Simulation summary

- CaZrFe4Si4 [P4/mmm]: r²SCAN stiffness coefficient c11 163 GPa, stiffness coefficient c12 120 GPa, stiffness coefficient c13 82.7 GPa, stiffness coefficient c33 227 GPa, stiffness coefficient c44 82.4 GPa, stiffness coefficient c66 96.8 GPa
- Fe3ZnAl4 [P4/mmm]: r²SCAN stiffness coefficient c11 195 GPa, stiffness coefficient c12 110 GPa, stiffness coefficient c13 82.1 GPa, stiffness coefficient c33 205 GPa, stiffness coefficient c44 93.7 GPa, stiffness coefficient c66 138 GPa
- Mg₂CdS₃ [Fdd2]: r²SCAN stiffness coefficient c44 29.5 GPa, stiffness coefficient c55 29.6 GPa, stiffness coefficient c66 10.7 GPa
- LiY(CN₂)₂ [Pbcn]: r²SCAN stiffness coefficient c44 11.6 GPa, stiffness coefficient c55 5.6 GPa, stiffness coefficient c66 4.8 GPa
- Y₃Mg₄ [I4/mmm]: r²SCAN stiffness coefficient c11 67.8 GPa, stiffness coefficient c12 14.7 GPa, stiffness coefficient c13 35.7 GPa, stiffness coefficient c33 57.7 GPa, stiffness coefficient c44 44.6 GPa, stiffness coefficient c66 21.9 GPa
- Fe3(PO4)2(OH)2 [P21/c]: r2SCAN+U stiffness coefficient c11 158 GPa, stiffness coefficient c12 98.0 GPa, stiffness coefficient c13 59.3 GPa, stiffness coefficient c22 162 GPa, stiffness coefficient c23 75.4 GPa, stiffness coefficient c33 150 GPa
- Dy2ReB6 [Pbam]: r²SCAN stiffness coefficient c11 483 GPa, stiffness coefficient c12 67.8 GPa, stiffness coefficient c13 109 GPa, stiffness coefficient c22 478 GPa, stiffness coefficient c23 106 GPa, stiffness coefficient c33 420 GPa
- NbPd₂Au [Pmmn]: r²SCAN stiffness coefficient c11 334 GPa, stiffness coefficient c12 118 GPa, stiffness coefficient c13 142 GPa, stiffness coefficient c22 358 GPa, stiffness coefficient c23 158 GPa, stiffness coefficient c33 337 GPa